{"formula": "cluster of 2 Mn atoms on the bare TiN(100) surface", "case": "most stable horizontal arrangement", "xc": "r²SCAN+rVV10", "smallest Mn-Mn separation within the cluster [angstrom]": 2.68, "distance to the nearest surface N atom [angstrom]": 2.01, "cluster net charge from Bader analysis [e]": 0.27, "net Hirshfeld spin moment of the cluster [μB]": 9.4, "cluster–substrate binding energy excluding the relaxation of the detached cluster (positive = bound) [eV]": 3.50}
{"formula": "Mn6/Ru(0001)", "case": "lowest in energy among the heaped or upright isomers", "xc": "r²SCAN+rVV10", "remark": "the program warned about an electronic state", "smallest Mn-Mn separation within the cluster [angstrom]": 2.49, "distance to the nearest surface Ru atom [angstrom]": 2.51, "cluster net charge from Bader analysis [e]": 2.06, "net Hirshfeld spin moment of the cluster [μB]": 9.4, "cluster–substrate binding energy excluding the relaxation of the detached cluster (positive = bound) [eV]": 14.29}
{"formula": "a 6-atom Mn cluster on bare AlN(10-10)", "case": "lowest flat-lying form", "xc": "r²SCAN+rVV10", "smallest Mn-Mn separation within the cluster [angstrom]": 2.64, "distance to the nearest surface N atom [angstrom]": 1.99, "cluster net charge from Bader analysis [e]": 1.41, "net Hirshfeld spin moment of the cluster [μB]": 17.7, "cluster–substrate binding energy excluding the relaxation of the detached cluster (positive = bound) [eV]": 10.22}
{"formula": "graphene-supported Mn_2 cluster", "case": "lowest in energy among the heaped or upright isomers", "xc": "r²SCAN+rVV10", "smallest Mn-Mn separation within the cluster [angstrom]": 2.43, "distance to the nearest surface C atom [angstrom]": 2.25, "cluster net charge from Bader analysis [e]": 0.79, "net Hirshfeld spin moment of the cluster [μB]": 1.3, "cluster–substrate binding energy excluding the relaxation of the detached cluster (positive = bound) [eV]": 0.70}
{"formula": "a 2-atom Mn cluster on W(110)", "case": "lowest flat-lying form", "xc": "r²SCAN+rVV10", "smallest Mn-Mn separation within the cluster [angstrom]": 2.82, "distance to the nearest surface W atom [angstrom]": 2.58, "cluster net charge from Bader analysis [e]": 0.50, "net Hirshfeld spin moment of the cluster [μB]": 8.4, "cluster–substrate binding energy excluding the relaxation of the detached cluster (positive = bound) [eV]": 6.68}
{"formula": "a 4-atom Mn cluster on monolayer MoS2", "case": "lowest flat-lying form", "xc": "r²SCAN+rVV10", "remark": "its magnetic state differs between methods", "smallest Mn-Mn separation within the cluster [angstrom]": 2.71, "distance to the nearest surface S atom [angstrom]": 2.38, "cluster net charge from Bader analysis [e]": 2.24, "net Hirshfeld spin moment of the cluster [μB]": 8.9, "cluster–substrate binding energy excluding the relaxation of the detached cluster (positive = bound) [eV]": 3.55}
{"formula": "a 6-atom Mn cluster on bare cubic TaN(100), distorted", "case": "lowest heaped or upright form", "xc": "DFT (PBEsol)", "remark": "a soft, vacancy-free slab, unlike the real crystal", "smallest Mn-Mn separation within the cluster [angstrom]": 2.27, "distance to the nearest surface N atom [angstrom]": 1.86, "cluster net charge from Bader analysis [e]": 0.81, "net Hirshfeld spin moment of the cluster [μB]": 4.5, "cluster–substrate binding energy excluding the relaxation of the detached cluster (positive = bound) [eV]": 11.06}
{"formula": "cluster of 2 Mn atoms on the bare GaN(101̄0) surface", "case": "most stable horizontal arrangement", "xc": "r²SCAN+rVV10", "smallest Mn-Mn separation within the cluster [angstrom]": 2.72, "distance to the nearest surface N atom [angstrom]": 2.04, "cluster net charge from Bader analysis [e]": 1.01, "net Hirshfeld spin moment of the cluster [μB]": 0.0, "cluster–substrate binding energy excluding the relaxation of the detached cluster (positive = bound) [eV]": 4.61}
{"formula": "cluster of 6 Mn atoms on a WSe₂ monolayer", "case": "most stable horizontal arrangement", "xc": "r²SCAN+rVV10", "remark": "the flat form isn't level", "smallest Mn-Mn separation within the cluster [angstrom]": 2.56, "distance to the nearest surface Se atom [angstrom]": 2.57, "cluster net charge from Bader analysis [e]": 1.58, "net Hirshfeld spin moment of the cluster [μB]": 0.2, "cluster–substrate binding energy excluding the relaxation of the detached cluster (positive = bound) [eV]": 3.11}